{"formula": "C38-type manganese aluminum germanide", "case": "(100) slab, 7.7 Å film", "xc": "rVV10", "total magnetic moment per atom [Bohr magnetons per atom]": 0.71}
{"formula": "Al2GaInSb4", "sg": "Cm, #8", "case": "(010) slab, 8.8 Å film", "xc": "PBEsol", "EA [eV]": 4.09}
{"formula": "rutile TiO2", "sg": "P42/mnm", "case": "neutral Ti vacancy, under -1% of biaxial strain in the (001) plane, 48-atom cell, O-rich", "xc": "LDA", "remark": "doubtful: it includes the strain energy of another functional's geometry", "E_f [eV]": 5.42}
{"formula": "Al3Co4Fe", "sg": "Im-3m, #229", "xc": "PET-OMat-S (machine-learned potential)", "V/N [Å^3/atom]": 11.5}